Relaxed structures from a DFT study of vanadium (V, which isn't a vacancy) on Al's site in InAl7N8 (Cm)

They can include metastable forms and reference structures, such as a clean host or a free molecule. Learned potentials proposed many of the starting structures, and made any amorphous part.

A periodic cell (Al27In4N32V, charge +2), relaxed in r2SCAN with forces of up to 0.22 eV/Å left:
64
Lattice="-5.0701 6.3149 5.4776 5.0701 6.3149 -5.4776 -5.1002 6.3149 -5.4806" pbc="T T T"
Al -0.03 10.982 -8.235
N -0.739 9.466 -7.437
Al -2.607 9.425 -7.274
V -2.538 12.635 -7.297
N -0.68 12.629 -7.301
Al -2.607 15.835 -7.273
N -2.967 6.316 -5.476
N 1.911 6.314 -5.453
In 0.002 9.471 -5.484
N 2.108 9.471 -5.466
N -2.969 12.629 -5.533
Al -0.045 6.316 -5.448
Al -5.125 9.471 -5.449
N -3.174 9.466 -5.45
Al -0.022 12.63 -5.385
Al -5.124 15.788 -5.449
N -3.174 15.795 -5.449
Al 2.557 7.884 -4.581
N -0.661 7.787 -4.462
Al -2.547 7.882 -4.522
N -5.756 7.998 -4.479
N -5.745 10.94 -4.468
Al -2.539 10.995 -4.503
N -0.681 11.158 -4.47
N -5.746 14.32 -4.468
Al -2.54 14.265 -4.504
N -5.756 17.262 -4.479
Al -5.101 7.963 -2.757
N -3.202 4.724 -2.709
Al -0.072 4.753 -2.719
N 1.923 4.801 -2.678
N 1.921 7.834 -2.682
N -3.204 7.907 -2.709
Al -0.074 7.878 -2.719
Al -5.103 11.044 -2.721
N -3.188 11.035 -2.72
Al -0.022 11.071 -2.721
Al -5.103 14.216 -2.721
N -3.189 14.225 -2.721
N -0.728 6.315 -1.957
N -5.809 9.48 -1.959
N -0.72 12.63 -1.963
Al -2.507 3.157 -1.823
N -0.577 3.165 -1.82
Al -2.621 6.316 -1.825
Al -2.507 9.473 -1.823
N -0.577 9.467 -1.82
Al -7.584 12.63 -1.831
N -5.667 12.63 -1.82
Al -2.604 12.63 -1.834
N -3.166 6.316 0.026
In -0.05 6.316 0.001
In -5.069 9.474 -0.006
N -2.962 9.475 0.012
In -10.139 12.63 -0.025
Al -2.514 11.061 0.899
Al -2.535 4.731 0.957
N -5.752 7.787 1.008
Al -2.535 7.9 0.958
Al -7.617 11.064 0.955
N -5.731 11.16 1.016
N -3.176 4.748 2.759
Al -5.093 7.875 2.757
N -3.177 7.882 2.76

A periodic cell (Al27In4N32V, atomic moments summing to 1.8 μB), relaxed in r2SCAN with forces of up to 0.13 eV/Å left:
64
Lattice="-5.0701 6.3149 5.4776 5.0701 6.3149 -5.4776 -5.1002 6.3149 -5.4806" pbc="T T T"
Al -0.023 11.028 -8.205
N -0.739 9.474 -7.441
Al -2.627 9.449 -7.307
V -2.537 12.63 -7.315
N -0.512 12.63 -7.285
Al -2.627 15.811 -7.307
N -2.987 6.315 -5.474
N 1.915 6.316 -5.451
N -3.172 9.474 -5.452
In -0.005 9.475 -5.487
N 2.103 9.489 -5.481
N -3.174 15.787 -5.452
Al -0.039 6.315 -5.442
Al -5.125 9.475 -5.442
N -2.993 12.631 -5.392
Al -0.027 12.63 -5.426
Al -5.126 15.787 -5.442
N -0.68 7.786 -4.479
Al -2.554 7.891 -4.532
Al 2.533 7.911 -4.544
N -5.759 8.004 -4.467
N -5.756 10.941 -4.465
Al -2.547 11.037 -4.5
N -0.669 11.157 -4.459
Al -2.546 14.225 -4.5
N -5.755 14.319 -4.466
N -5.759 17.257 -4.467
N 1.86 4.675 -2.762
N 1.861 7.957 -2.762
N -3.178 4.716 -2.721
Al -0.041 4.739 -2.736
Al -5.093 7.918 -2.728
N -3.178 7.916 -2.721
Al -0.04 7.892 -2.737
Al -5.106 11.034 -2.723
N -3.193 11.028 -2.7
Al -0.019 11.07 -2.719
Al -5.106 14.227 -2.723
N -3.192 14.232 -2.7
N -0.712 6.316 -1.968
N -5.809 9.472 -1.963
N -0.725 12.63 -1.959
Al -2.504 3.162 -1.826
N -0.588 3.152 -1.812
Al -2.613 6.316 -1.826
Al -2.504 9.469 -1.824
N -0.588 9.479 -1.812
Al -7.586 12.63 -1.824
N -5.666 12.631 -1.818
Al -2.612 12.63 -1.826
N -3.148 6.316 0.033
In 0.001 6.314 -0.005
In -5.076 9.472 -0.009
N -2.967 9.458 -0.002
Al -2.538 11.035 0.934
Al -7.624 11.053 0.946
Al -2.533 4.741 0.956
N -5.738 7.788 1.018
Al -2.533 7.89 0.957
N -5.75 11.159 0.999
N -3.175 4.769 2.764
Al -5.089 7.875 2.759
N -3.175 7.862 2.764
In -5.064 6.316 5.472

A periodic cell (Al27In4N32V, charge -2, atomic moments summing to 3.1 μB), relaxed in r2SCAN with forces of up to 0.12 eV/Å left:
64
Lattice="-5.0701 6.3149 5.4776 5.0701 6.3149 -5.4776 -5.1002 6.3149 -5.4806" pbc="T T T"
Al -0.063 11.046 -8.193
N -0.742 9.464 -7.444
Al -2.633 9.468 -7.325
N -0.434 12.631 -7.264
Al -2.633 15.794 -7.326
V -2.71 12.63 -7.22
N -2.998 6.316 -5.472
N 1.916 6.316 -5.466
In 5.062 6.316 -5.471
N -3.164 9.477 -5.451
In 0.021 9.466 -5.494
N 2.125 9.508 -5.492
N -3.163 15.784 -5.451
Al -0.034 6.315 -5.443
Al -5.118 9.503 -5.446
Al -0.067 12.63 -5.42
Al -5.117 15.757 -5.446
N -2.869 12.63 -5.176
N -0.69 7.786 -4.498
Al -2.557 7.894 -4.531
Al 2.537 7.913 -4.534
N -5.75 8.021 -4.479
N -5.738 10.981 -4.481
Al -2.51 11.019 -4.455
Al -2.511 14.241 -4.455
N -5.738 14.279 -4.482
N -5.75 17.24 -4.479
N -0.629 11.124 -4.435
N 1.81 4.561 -2.858
N 1.81 8.071 -2.858
N -3.212 4.69 -2.743
Al -0.036 4.764 -2.732
Al -5.133 7.9 -2.716
N -3.212 7.942 -2.743
Al -0.036 7.866 -2.732
Al -5.101 11.038 -2.738
N -3.19 11.01 -2.666
Al 0.005 11.059 -2.704
Al -5.101 14.223 -2.738
N -3.19 14.251 -2.666
N -0.875 6.315 -2.055
N -5.813 9.482 -1.966
N -0.716 12.63 -1.959
Al -2.501 3.18 -1.824
N -0.594 3.152 -1.807
Al -2.726 6.316 -1.839
Al -2.5 9.451 -1.824
N -0.594 9.479 -1.807
Al -7.577 12.631 -1.815
N -5.659 12.63 -1.818
Al -2.609 12.63 -1.832
In 0.115 6.315 -0.133
N -3.165 6.316 0.049
N -2.945 9.438 -0.015
In -5.048 9.481 -0.017
Al -2.534 11.033 0.944
Al -7.628 11.052 0.946
Al -2.517 4.759 0.954
N -5.699 7.822 1.042
Al -2.517 7.872 0.954
N -5.761 11.159 0.98
N -3.157 4.786 2.776
N -3.157 7.845 2.776
Al -5.065 7.887 2.773

A periodic cell (Al27In4N32V, charge -4, atomic moments summing to 2.9 μB), relaxed in r2SCAN with forces of up to 0.28 eV/Å left:
64
Lattice="-5.0701 6.3149 5.4776 5.0701 6.3149 -5.4776 -5.1002 6.3149 -5.4806" pbc="T T T"
In -0.036 12.631 -10.947
Al -0.087 11.034 -8.194
N -0.737 9.45 -7.443
Al -2.629 9.549 -7.303
N -0.391 12.633 -7.298
Al -2.63 15.721 -7.307
V -2.729 12.606 -7.174
N -3.001 6.315 -5.463
In 0.049 9.439 -5.502
N 2.142 9.52 -5.512
Al -0.025 6.315 -5.438
N -3.173 9.438 -5.427
Al -5.118 9.54 -5.444
Al -0.392 12.633 -5.386
Al -5.117 15.721 -5.444
N -3.171 15.817 -5.431
N -2.46 12.639 -5.106
Al 2.54 7.925 -4.565
N -0.683 7.776 -4.498
Al -2.55 7.876 -4.508
N -5.755 8.03 -4.492
N -5.759 11 -4.466
Al -2.477 10.977 -4.482
N -5.754 14.256 -4.471
Al -2.473 14.292 -4.468
N -5.753 17.23 -4.493
N -0.586 11.027 -4.385
N 1.785 4.531 -2.944
N 1.792 8.093 -2.929
N -3.252 4.661 -2.75
N -3.251 7.97 -2.751
Al -0.038 4.818 -2.693
Al -0.035 7.812 -2.693
Al -5.155 7.914 -2.718
Al -5.106 11.045 -2.743
N -3.191 11.011 -2.68
Al 0.039 11.03 -2.682
Al -5.106 14.214 -2.745
N -3.192 14.251 -2.674
N -1.05 6.317 -2.146
N -5.809 9.494 -1.962
N -0.694 12.631 -1.967
Al -2.592 12.63 -1.871
Al -2.497 3.189 -1.837
N -0.597 3.165 -1.793
Al -2.848 6.316 -1.816
Al -2.494 9.444 -1.843
N -0.593 9.466 -1.795
Al -7.571 12.632 -1.805
N -5.653 12.63 -1.806
In 0.159 6.309 -0.229
N -2.923 9.424 -0.04
In -5.016 9.512 -0.022
N -3.14 12.631 -0.021
N -3.232 6.316 0.077
Al -2.528 11.019 0.906
Al -2.542 4.786 0.956
Al -2.539 7.845 0.955
Al -7.622 11.067 0.968
N -5.757 11.171 0.979
N -5.652 7.924 1.094
N -3.136 4.771 2.812
Al -5.029 7.918 2.798
N -3.133 7.865 2.812

A periodic cell (Al27In4N32V, charge -3, atomic moments summing to 2.4 μB), relaxed in r2SCAN with forces of up to 0.31 eV/Å left:
64
Lattice="-5.0701 6.3149 5.4776 5.0701 6.3149 -5.4776 -5.1002 6.3149 -5.4806" pbc="T T T"
In -0.04 12.63 -10.94
Al -0.072 11.035 -8.205
N -0.748 9.462 -7.443
Al -2.638 9.484 -7.325
N -0.402 12.63 -7.31
Al -2.638 15.777 -7.325
V -2.745 12.63 -7.148
N -3.001 6.316 -5.463
N 1.925 6.316 -5.473
In 0.042 9.437 -5.503
N 2.133 9.506 -5.505
Al -0.03 6.316 -5.438
Al -5.121 9.535 -5.44
N -3.161 9.477 -5.448
Al -0.307 12.631 -5.392
Al -5.121 15.726 -5.44
N -3.162 15.784 -5.448
N -2.363 12.63 -5.225
N -0.686 7.778 -4.5
Al -2.552 7.892 -4.522
Al 2.535 7.923 -4.541
N -5.756 8.032 -4.489
N -5.772 10.995 -4.469
Al -2.461 11 -4.462
N -5.772 14.266 -4.47
Al -2.462 14.261 -4.463
N -5.756 17.229 -4.489
N -0.574 11.03 -4.382
N 1.803 4.573 -2.869
N 1.803 8.058 -2.869
N -3.239 4.658 -2.756
N -3.239 7.973 -2.756
Al -0.054 4.797 -2.708
Al -0.054 7.834 -2.708
Al -5.142 7.91 -2.727
Al -5.114 11.044 -2.745
N -3.195 11.025 -2.687
Al 0.028 11.038 -2.675
Al -5.114 14.217 -2.745
N -3.195 14.236 -2.688
N -1.007 6.315 -2.123
N -5.819 9.484 -1.965
N -0.706 12.63 -1.957
Al -2.499 3.179 -1.835
N -0.595 3.164 -1.79
Al -2.823 6.315 -1.832
Al -2.499 9.452 -1.835
N -0.595 9.467 -1.791
Al -7.572 12.631 -1.804
N -5.656 12.63 -1.807
Al -2.6 12.63 -1.843
In 0.107 6.315 -0.202
N -2.937 9.44 -0.027
In -5.028 9.509 -0.025
N -3.239 6.316 0.058
Al -2.552 4.783 0.944
Al -2.552 7.848 0.944
Al -2.536 11.024 0.937
Al -7.623 11.054 0.956
N -5.757 11.168 0.978
N -5.644 7.916 1.096
N -3.146 4.783 2.797
N -3.146 7.849 2.797
Al -5.042 7.908 2.803

A periodic cell (Al27In4N32V, charge -3, atomic moments summing to 3.5 μB), relaxed in r2SCAN with forces of up to 0.12 eV/Å left:
64
Lattice="-5.0701 6.3149 5.4776 5.0701 6.3149 -5.4776 -5.1002 6.3149 -5.4806" pbc="T T T"
Al -0.069 11.044 -8.189
N -0.727 9.453 -7.452
Al -2.622 9.558 -7.3
N -0.374 12.633 -7.269
Al -2.624 15.714 -7.305
V -2.665 12.588 -7.142
N -3 6.315 -5.474
Al -0.031 6.315 -5.451
In 5.063 6.318 -5.473
In 0.016 9.47 -5.499
N 2.121 9.518 -5.5
N -3.185 9.441 -5.431
Al -5.122 9.504 -5.444
Al -0.076 12.632 -5.42
Al -5.121 15.757 -5.445
N -3.181 15.813 -5.436
N -2.929 12.642 -5.045
Al 2.529 7.916 -4.555
N -0.693 7.783 -4.506
Al -2.559 7.884 -4.529
N -5.761 8.017 -4.479
N -5.75 10.975 -4.476
Al -2.51 11.008 -4.498
N -5.747 14.282 -4.482
Al -2.509 14.263 -4.478
N -5.757 17.245 -4.482
N -0.621 11.122 -4.427
N 1.786 4.552 -2.928
N 1.793 8.066 -2.904
N -3.213 4.691 -2.746
Al -0.033 4.776 -2.73
Al -5.137 7.904 -2.712
N -3.213 7.942 -2.747
Al -0.031 7.856 -2.733
Al -5.09 11.039 -2.744
N -3.182 10.997 -2.67
Al 0.019 11.051 -2.7
Al -5.09 14.22 -2.746
N -3.183 14.268 -2.66
N -0.901 6.319 -2.062
N -5.8 9.49 -1.969
N -0.703 12.632 -1.963
Al -2.6 12.631 -1.868
Al -2.5 3.187 -1.828
N -0.596 3.158 -1.805
Al -2.752 6.317 -1.831
Al -2.496 9.447 -1.837
N -0.592 9.474 -1.807
Al -7.577 12.633 -1.818
N -5.655 12.63 -1.823
In 0.121 6.309 -0.139
N -2.945 9.425 -0.033
In -5.049 9.48 -0.017
N -3.151 12.631 -0.017
N -3.167 6.316 0.068
Al -2.538 11.027 0.909
Al -7.632 11.06 0.948
Al -2.523 4.754 0.972
Al -2.521 7.879 0.971
N -5.766 11.164 0.974
N -5.691 7.827 1.05
N -3.146 4.765 2.798
Al -5.05 7.899 2.778
N -3.144 7.872 2.798

A periodic cell (Al27In4N32V, charge -1, atomic moments summing to 2.5 μB), relaxed in r2SCAN with forces of up to 0.13 eV/Å left:
64
Lattice="-5.0701 6.3149 5.4776 5.0701 6.3149 -5.4776 -5.1002 6.3149 -5.4806" pbc="T T T"
Al -0.024 11.041 -8.196
N -0.741 9.475 -7.438
V -2.515 12.63 -7.417
Al -2.635 9.449 -7.311
N -0.421 12.63 -7.265
Al -2.635 15.811 -7.311
N -2.998 6.316 -5.473
N 1.898 6.316 -5.468
In 5.06 6.315 -5.474
N -3.173 9.476 -5.452
In 0.009 9.474 -5.485
N 2.114 9.479 -5.477
In -5.06 12.63 -5.5
N -3.174 15.785 -5.452
Al -0.043 6.316 -5.446
Al -5.124 9.48 -5.444
N -2.974 12.63 -5.355
Al -0.022 12.63 -5.424
Al -5.124 15.78 -5.444
N -0.695 7.786 -4.489
Al -2.563 7.896 -4.534
Al 2.539 7.881 -4.503
N -5.742 8.016 -4.467
N -5.753 10.947 -4.469
Al -2.543 11.049 -4.502
N -0.66 11.153 -4.452
Al -2.543 14.212 -4.502
N -5.752 14.313 -4.469
N -5.742 17.245 -4.467
N 1.806 4.594 -2.792
N 1.805 8.037 -2.792
N -3.169 4.707 -2.723
Al -0.054 4.729 -2.743
Al -5.094 7.905 -2.718
N -3.169 7.925 -2.723
Al -0.054 7.902 -2.743
Al -5.108 11.032 -2.727
N -3.197 11.025 -2.696
Al -0.017 11.071 -2.714
Al -5.108 14.229 -2.727
N -3.197 14.236 -2.697
N -0.721 6.315 -1.972
N -5.811 9.471 -1.961
N -0.731 12.63 -1.956
N -0.599 3.143 -1.808
Al -2.507 3.156 -1.819
Al -2.629 6.316 -1.822
Al -2.507 9.476 -1.819
N -0.599 9.488 -1.808
Al -7.59 12.63 -1.821
N -5.672 12.631 -1.821
Al -2.622 12.63 -1.827
N -3.135 6.316 0.046
In -5.061 9.472 -0.008
N -2.956 9.467 0.001
Al -7.633 11.05 0.944
Al -2.529 4.736 0.959
N -5.73 7.793 1.026
Al -2.529 7.895 0.959
Al -2.531 11.065 0.975
N -5.765 11.16 0.988
N -3.175 4.781 2.77
Al -5.087 7.875 2.764
N -3.175 7.851 2.77

A periodic cell (Al27In4N32V, charge +1, atomic moments summing to 0.9 μB), relaxed in r2SCAN:
64
Lattice="-5.0701 6.3149 5.4776 5.0701 6.3149 -5.4776 -5.1002 6.3149 -5.4806" pbc="T T T"
Al -0.031 11.01 -8.211
N -0.742 9.47 -7.439
Al -2.62 9.445 -7.293
V -2.548 12.63 -7.302
N -0.61 12.63 -7.28
Al -2.621 15.816 -7.293
N -2.977 6.316 -5.476
N 1.912 6.315 -5.456
N -3.172 9.47 -5.452
In -0.001 9.473 -5.487
N 2.108 9.477 -5.471
N -2.956 12.63 -5.466
N -3.173 15.791 -5.452
Al -0.043 6.315 -5.446
Al -5.124 9.471 -5.444
Al -0.021 12.63 -5.406
Al -5.124 15.789 -5.444
Al 2.548 7.893 -4.561
N -0.671 7.786 -4.469
Al -2.552 7.886 -4.526
N -5.754 8 -4.469
N -5.747 10.944 -4.469
Al -2.54 11.013 -4.502
N -0.673 11.157 -4.466
Al -2.54 14.247 -4.502
N -5.747 14.316 -4.469
N -5.754 17.261 -4.469
N -3.193 4.721 -2.713
Al -0.058 4.745 -2.726
N 1.884 4.749 -2.731
Al -5.101 7.936 -2.734
N -3.193 7.911 -2.713
Al -0.058 7.886 -2.726
N 1.884 7.882 -2.731
Al -5.106 11.038 -2.721
N -3.191 11.032 -2.713
Al -0.022 11.071 -2.722
Al -5.106 14.222 -2.721
N -3.191 14.229 -2.713
N -0.72 6.315 -1.961
N -5.813 9.476 -1.961
N -0.722 12.63 -1.962
Al -2.506 3.159 -1.823
N -0.583 3.157 -1.814
Al -2.615 6.316 -1.826
Al -2.506 9.472 -1.824
N -0.583 9.474 -1.815
Al -7.587 12.63 -1.829
N -5.669 12.63 -1.82
Al -2.608 12.63 -1.831
N -3.154 6.316 0.028
In -0.013 6.314 -0.005
In -5.071 9.472 -0.009
N -2.962 9.47 0.006
In -10.154 12.631 -0.016
Al -2.522 11.053 0.917
Al -2.533 4.735 0.956
N -5.743 7.789 1.012
Al -2.533 7.896 0.956
Al -7.622 11.06 0.952
N -5.741 11.159 1.008
N -3.176 4.755 2.761
Al -5.092 7.875 2.756
N -3.176 7.877 2.761

A periodic cell (Al27In4N32V, charge +2), relaxed in r2SCAN with forces of up to 0.12 eV/Å left:
64
Lattice="-5.0701 6.3149 5.4776 5.0701 6.3149 -5.4776 -5.1002 6.3149 -5.4806" pbc="T T T"
Al -0.035 11.035 -8.2
Al -2.611 9.466 -7.353
N -0.735 9.469 -7.435
Al -2.522 12.627 -7.304
N -0.592 12.632 -7.296
Al -2.622 15.792 -7.302
In 0.015 9.512 -5.505
N 2.102 9.466 -5.461
In -5.089 12.633 -5.483
N -2.979 12.624 -5.475
N -3.169 15.798 -5.453
N 1.901 6.32 -5.446
N -2.973 6.362 -5.439
N -3.149 9.431 -5.428
Al -0.037 12.638 -5.439
Al -5.12 15.786 -5.435
N -0.76 7.793 -4.465
V -2.571 7.89 -4.521
Al 2.53 7.892 -4.516
N -5.756 7.997 -4.468
N -5.753 10.942 -4.469
Al -2.529 11.095 -4.493
N -0.662 11.157 -4.46
Al -2.548 14.208 -4.524
N -5.754 14.318 -4.468
N -5.754 17.255 -4.464
N -3.169 7.906 -2.76
N -3.191 4.71 -2.706
N 1.898 4.75 -2.706
Al -0.015 4.755 -2.718
Al -5.157 7.905 -2.721
Al -0.016 7.884 -2.668
N 1.882 7.879 -2.718
Al -5.108 11.03 -2.725
N -3.192 11.037 -2.712
Al -0.008 11.074 -2.718
Al -5.097 14.227 -2.732
N -3.188 14.226 -2.715
N -0.723 6.318 -1.963
N -5.8 9.469 -1.962
N -0.717 12.631 -1.96
Al -7.575 12.64 -1.877
Al -2.504 3.143 -1.824
N -0.578 3.159 -1.81
Al -2.593 6.265 -1.8
Al -2.483 9.526 -1.8
N -0.582 9.479 -1.815
N -5.673 12.634 -1.813
Al -2.614 12.641 -1.829
Al -0.085 3.157 0.035
N -3.155 6.319 0.024
In -5.081 9.469 -0.004
N -2.97 9.472 0.004
Al -5.095 12.588 0.006
In -0.047 12.62 -0.009
Al -2.53 7.895 0.946
Al -2.535 4.741 0.96
N -5.743 7.785 1.013
Al -7.61 11.008 0.989
Al -2.541 11.048 0.96
N -5.746 11.169 1.014
Al -5.091 7.878 2.75
N -3.167 4.762 2.776
N -3.175 7.876 2.762

A periodic cell (Al27In4N32V, atomic moments summing to 1.8 μB), relaxed in r2SCAN with forces of up to 0.14 eV/Å left:
64
Lattice="-5.0701 6.3149 5.4776 5.0701 6.3149 -5.4776 -5.1002 6.3149 -5.4806" pbc="T T T"
Al -0.034 11.036 -8.2
N -0.736 9.472 -7.442
Al -2.625 9.488 -7.329
Al -2.521 12.632 -7.301
N -0.604 12.624 -7.29
Al -2.634 15.79 -7.301
N 1.922 6.316 -5.454
In -0.007 9.467 -5.484
N 2.111 9.467 -5.472
N -3.206 9.566 -5.504
In -5.09 12.63 -5.481
N -2.982 12.649 -5.472
Al -0.035 6.299 -5.449
Al -0.038 12.628 -5.438
Al -5.124 15.785 -5.437
N -3.175 15.776 -5.448
N -0.622 7.767 -4.462
V -2.608 7.91 -4.52
Al 2.549 7.891 -4.524
N -5.722 8.005 -4.466
N -5.768 10.948 -4.463
Al -2.551 11.08 -4.525
N -0.674 11.158 -4.467
Al -2.548 14.211 -4.52
N -5.76 14.317 -4.466
N -5.755 17.258 -4.465
N -3.188 4.722 -2.712
Al -0.018 4.755 -2.724
N 1.895 4.769 -2.722
Al -5.121 7.914 -2.697
Al -0.012 7.873 -2.71
N 1.906 7.877 -2.713
Al -5.106 11.031 -2.725
N -3.188 11.032 -2.712
Al -0.024 11.068 -2.724
Al -5.106 14.224 -2.726
N -3.192 14.23 -2.713
N -3.218 7.916 -2.605
N -0.72 6.311 -1.953
N -5.819 9.481 -1.954
N -0.727 12.63 -1.965
Al -7.584 12.616 -1.852
Al -2.508 3.158 -1.828
N -0.591 3.158 -1.823
Al -2.606 6.306 -1.798
Al -2.5 9.485 -1.797
N -0.582 9.474 -1.811
N -5.666 12.627 -1.825
Al -2.614 12.633 -1.827
Al -0.041 3.181 0.025
N -3.16 6.309 0.046
In -5.07 9.466 -0.008
N -2.963 9.482 0.028
N -8.052 12.552 -0.039
Al -2.542 4.729 0.957
N -5.74 7.782 1.013
Al -2.536 7.895 0.958
Al -7.609 11.025 0.957
N -5.734 11.149 1.012
Al -2.533 11.061 0.958
N -3.183 4.745 2.756
Al -5.092 7.877 2.755
N -3.175 7.876 2.767
In -5.057 6.304 5.46

A periodic cell (Al27In4N32V, charge -2, atomic moments summing to 3.1 μB), relaxed in r2SCAN with forces of up to 0.17 eV/Å left:
64
Lattice="-5.0701 6.3149 5.4776 5.0701 6.3149 -5.4776 -5.1002 6.3149 -5.4806" pbc="T T T"
Al -0.027 11.055 -8.214
N -0.735 9.483 -7.465
Al -2.632 9.505 -7.32
Al -2.524 12.637 -7.288
N -0.613 12.62 -7.275
Al -2.632 15.788 -7.293
N -3.246 9.717 -5.568
N 1.894 6.306 -5.467
In -0.105 9.44 -5.468
N 2.034 9.482 -5.496
In -5.077 12.615 -5.473
N -2.973 12.667 -5.456
In -4.967 6.438 -5.439
Al -5.117 9.447 -5.435
Al -0.031 12.623 -5.434
N -3.172 15.742 -5.437
Al -5.116 15.813 -5.44
V -2.743 7.839 -4.603
N -0.566 7.727 -4.452
Al 2.424 7.901 -4.514
N -5.78 10.939 -4.469
Al -2.551 11.071 -4.522
N -0.672 11.171 -4.451
Al -2.53 14.208 -4.512
N -5.742 14.327 -4.476
N -5.721 17.31 -4.489
N -5.914 8.072 -4.401
N -3.181 4.722 -2.718
Al -0.006 4.749 -2.712
N 1.906 4.789 -2.742
Al -5.12 7.92 -2.718
Al -0.039 7.867 -2.715
N 1.872 7.874 -2.669
Al -5.099 11.024 -2.738
N -3.186 11.046 -2.707
Al -0.017 11.071 -2.708
Al -5.089 14.233 -2.733
N -3.176 14.23 -2.712
N -3.26 7.938 -2.49
N -0.727 6.301 -1.938
N -5.819 9.495 -1.933
Al -7.552 12.589 -1.9
N -5.632 12.63 -1.871
N -0.709 12.624 -1.925
Al -2.516 3.163 -1.818
N -0.604 3.155 -1.818
Al -2.619 6.329 -1.806
Al -2.495 9.476 -1.819
N -0.574 9.477 -1.805
Al -2.597 12.631 -1.808
N -7.898 12.374 -0.148
In -5.022 9.444 -0.013
N -2.921 9.502 0.039
Al -5.153 12.595 0.023
N -3.155 6.309 0.055
Al -2.553 4.708 0.935
Al -2.502 11.094 0.944
N -5.721 7.777 1.028
Al -2.519 7.904 0.951
Al -7.572 10.976 0.951
N -5.699 11.101 1.029
N -3.185 4.719 2.72
Al -5.081 7.869 2.785
N -3.161 7.877 2.753

A periodic cell (Al27In4N32V, charge -4, atomic moments summing to 2.9 μB), relaxed in r2SCAN with forces of up to 0.15 eV/Å left:
64
Lattice="-5.0701 6.3149 5.4776 5.0701 6.3149 -5.4776 -5.1002 6.3149 -5.4806" pbc="T T T"
Al -0.034 11.078 -8.243
N -0.735 9.496 -7.501
Al -2.625 9.454 -7.275
Al -2.523 12.643 -7.265
N -0.615 12.629 -7.267
Al -2.633 15.832 -7.273
In -0.146 9.426 -5.496
N 1.988 9.478 -5.493
N -3.24 9.734 -5.538
In -4.939 6.506 -5.425
Al -5.101 9.374 -5.401
In -5.08 12.605 -5.45
Al -0.012 12.622 -5.439
N -2.972 12.683 -5.433
N -3.177 15.773 -5.414
Al -5.117 15.855 -5.449
V -2.722 7.695 -4.65
Al 2.336 7.889 -4.495
N -5.791 10.913 -4.488
Al -2.551 11.085 -4.517
N -0.674 11.17 -4.468
Al -2.523 14.231 -4.507
N -5.743 14.358 -4.522
N -5.757 17.329 -4.507
N -0.49 7.738 -4.416
N -6.032 8.105 -4.347
Al -5.096 11.027 -2.768
Al -5.069 14.269 -2.787
N -3.199 4.681 -2.679
N 1.935 4.78 -2.697
Al -5.136 7.929 -2.737
Al -0.035 7.863 -2.685
N -3.19 11.04 -2.716
Al -0.04 11.087 -2.714
N -3.165 14.251 -2.719
Al 0.033 4.714 -2.632
N 1.859 7.886 -2.605
N -3.288 7.98 -2.472
Al -7.513 12.638 -1.95
N -5.571 12.666 -2.032
Al -2.621 6.347 -1.898
N -0.719 6.29 -1.919
N -5.826 9.521 -1.92
N -0.776 12.606 -1.938
N -0.606 3.121 -1.772
Al -2.517 3.153 -1.788
Al -2.505 9.492 -1.821
N -0.583 9.49 -1.81
Al -2.653 12.632 -1.791
N -7.361 12.266 -0.239
N -3.14 6.305 0.024
In -5.016 9.44 -0.009
N -2.919 9.522 0.026
Al -5.441 12.539 0.004
N -3.236 12.61 0.012
Al -2.565 4.692 0.919
Al -2.519 7.917 0.907
N -5.717 7.764 1.03
Al -7.535 11.022 1.013
Al -2.54 11.117 0.952
N -5.641 11.009 1.155
N -3.206 4.745 2.705
N -3.173 7.888 2.687
Al -5.088 7.842 2.813

A periodic cell (Al27In4N32V, charge -3, atomic moments summing to 2.4 μB), relaxed in r2SCAN with forces of up to 0.14 eV/Å left:
64
Lattice="-5.0701 6.3149 5.4776 5.0701 6.3149 -5.4776 -5.1002 6.3149 -5.4806" pbc="T T T"
Al -0.037 11.076 -8.242
N -0.737 9.495 -7.488
Al -2.629 9.495 -7.306
Al -2.524 12.645 -7.274
N -0.614 12.628 -7.265
Al -2.634 15.809 -7.287
N 1.826 6.301 -5.467
In -0.119 9.442 -5.488
N 2.006 9.49 -5.5
N -3.23 9.678 -5.538
In -5.083 12.616 -5.456
In -4.961 6.494 -5.432
Al -5.117 9.395 -5.409
Al -0.024 12.621 -5.429
N -2.974 12.668 -5.441
N -3.172 15.772 -5.428
Al -5.124 15.855 -5.449
V -2.736 7.711 -4.67
Al 2.357 7.894 -4.505
N -5.786 10.923 -4.487
Al -2.553 11.065 -4.522
N -0.676 11.17 -4.458
Al -2.526 14.218 -4.509
N -5.74 14.358 -4.511
N -5.764 17.33 -4.503
N -0.539 7.758 -4.422
N -6.008 8.103 -4.358
Al -5.092 11.022 -2.765
Al -5.074 14.261 -2.776
N -3.187 4.723 -2.713
N 1.922 4.788 -2.705
Al -5.139 7.925 -2.732
Al -0.042 7.87 -2.694
N -3.189 11.026 -2.719
Al -0.047 11.087 -2.703
N -3.172 14.256 -2.721
Al 0.019 4.72 -2.648
N 1.856 7.88 -2.627
N -3.273 7.94 -2.521
N -5.577 12.653 -2.01
N -0.73 6.294 -1.926
N -5.823 9.512 -1.925
Al -7.511 12.61 -1.929
N -0.782 12.613 -1.933
N -0.605 3.129 -1.778
Al -2.516 3.167 -1.806
Al -2.626 6.339 -1.826
Al -2.505 9.47 -1.831
N -0.585 9.486 -1.807
Al -2.658 12.631 -1.798
N -7.346 12.367 -0.166
N -3.147 6.31 0.049
In -5.009 9.426 -0.014
N -2.916 9.506 0.023
Al -5.39 12.554 0.013
Al -2.559 4.698 0.936
Al -2.514 7.916 0.936
Al -2.547 11.113 0.943
N -5.72 7.764 1.035
Al -7.521 10.984 0.974
N -5.638 11.006 1.129
N -3.202 4.742 2.728
N -3.162 7.886 2.73
Al -5.09 7.845 2.814
